First-principles data

According to r2SCAN, the (10-13) surface of Ti2ZnN MAX phase has a γ_surf of 2.08 J/m². At the r2SCAN level, the (11-22) surface of hexagonal La2Cu3As3 [P6322, no. 182] shows a γ_surf of 0.72 J/m². At the PBE level, the (103) surface of tetragonal SrRh2P2 [I4/mmm, no. 139] shows a γ_surf of 0.70 J/m². According to r2SCAN, the (3-2-12) surface of rhombohedral Er3Pt4 [R-3, no. 148] has a γ_surf of 1.40 J/m². At the PBE level, the (110) surface of ZrW [Pm-3m] shows a γ_surf of 1.89 J/m². At the r2SCAN+rVV10 level, the (001) surface of Cs2SnO2 [P-1] shows a γ_surf of 0.19 J/m². According to r2SCAN, the (001) surface of tetragonal CeOs2B2 [I4/mmm, no. 139] has a γ_surf of 1.38 J/m². At the r2SCAN+rVV10 level, the (0001) surface of trigonal GaGeSe [P-3m1, no. 164] shows a γ_surf of 0.12 J/m². At the r2SCAN level, the (111) surface of half-Heusler MgNiBi (no spin) shows a γ_surf of 0.90 J/m². At the r2SCAN level, the (0001) surface of Cs2Pt7 [P6/m] shows a γ_surf of 0.21 J/m². According to r2SCAN+rVV10, the (001) surface of monoclinic Hf2Te [C2/m, no. 12] has a γ_surf of 0.81 J/m². According to r2SCAN, the (100) surface of cubic ThP [Fm-3m, no. 225] has a γ_surf of 0.95 J/m².